## the reaction Cu(hfac)2* → Cu(hfac)* + hfac* on Al-terminated θ-CuAl2(001) precovered with 15.9 Al per nm², 1.83 nm² cell, hfac: hexafluoroacetylacetonate
rev-vdW-DF2 results
remark: this method missed its lab check on clean surfaces' barriers; it binds differently on the clean surface
energy of the transition state less that on the clean surface, both relative to the gas: 1.24 eV

## surface reaction CH₃CH₂OH_ads → CH₂CH₂OH_ads + H_ads on Mo(110) with 5.3 × 10¹⁴ cm⁻² of preadsorbed Br, 1.12 nm² cell
optB88-vdW//rev-vdW-DF2 results
remark: the same calculation in rev-vdW-DF2 missed its lab check on clean surfaces' barriers
energy of the transition state less that on the clean surface, both relative to the gas: 0.48 eV

## reaction Ru(dmbd)(CO)3* + O* → Ru(dmbd)(CO)2* + CO2* on Ru(0001) precovered with 5.0 O per nm², 1.59 nm² cell, dmbd: 2,3-dimethylbutadiene
RPBE//rev-vdW-DF2 results
remark: only an estimate, as no saddle converged; the clean surface's cell may differ in width; the clean surface's value is doubtful
energy of the transition state less that on the clean surface, both relative to the gas: 1.44 eV

## the reaction Rh(CH2CHCH2)3* → Rh(CH2CHCH2)2(CH2CHCH)* + H* on Rh(111) precovered with 3.2 CH2CHCH2 per nm², 1.57 nm² cell
rev-vdW-DF2 results
remark: this method missed its lab check on clean surfaces' barriers; it binds differently on the clean surface
energy of the transition state less that on the clean surface, both relative to the gas: 1.19 eV

## reaction Ti(N(CH3)2)4* → Ti(N(CH3)2)3* + N(CH3)2* on Si-terminated C54-TiSi2(111) precovered with 8.8 Cl per nm², 1.82 nm² cell
rev-vdW-DF2 results
remark: this method missed its lab check on clean surfaces' barriers; the surface itself rearranges; the layer rearranges into a higher form than its reference, and a lower one may exist; may include a further rebuilding of the surface; the clean surface was searched harder than the layer; only an estimate, as no saddle converged; it binds differently on the clean surface
energy of the transition state less that on the clean surface, both relative to the gas: 1.55 eV

## the reaction CO2* → CO* + O* on Al/Ni-terminated NiAl(110) precovered with 8.5 CO per nm², 0.94 nm² cell
r2SCAN+rVV10//rev-vdW-DF2 results
remark: the same calculation in rev-vdW-DF2 missed its lab check on clean surfaces' barriers; the surface itself rearranges; it binds differently on the clean surface
energy of the transition state less that on the clean surface, both relative to the gas: 0.81 eV

## reaction CoCp(CO)2* → Co(cyclo[CCHCHCHCH])(CO)2* + H* on Si-terminated CoSi2(111) precovered with 1.3 Co(Cp) per nm², 1.49 nm² cell
rev-vdW-DF2 results
remark: this method missed its lab check on clean surfaces' barriers; the clean surface's cell may differ in width; it binds differently on the clean surface
energy of the transition state less that on the clean surface, both relative to the gas: 0.06 eV

## O₂* → 2 O* on acac-precovered Ir(111) (1.9 acac/nm²), 1.61 nm² cell, acac: acetylacetonate
r2SCAN+rVV10//rev-vdW-DF2 results
remark: the same calculation in rev-vdW-DF2 missed its lab check on clean surfaces' barriers; the barrier may be too high, as the path starts above the reactants' lowest state; the clean surface's cell may differ in width
energy of the transition state less that on the clean surface, both relative to the gas: -0.06 eV

## H₂_ads → 2 H_ads on MoSi₂(112) (tetragonal, Si-terminated, H precoverage 9.7 nm⁻²), 1.24 nm² cell
rev-vdW-DF2 results
remark: this method missed its lab check on clean surfaces' barriers; the barrier may be too high, as the path starts above the reactants' lowest state; the surface itself rearranges; the layer rearranges into a higher form than its reference, and a lower one may exist; DFT didn't follow the whole path; it binds differently on the clean surface
energy of the transition state less that on the clean surface, both relative to the gas: 0.63 eV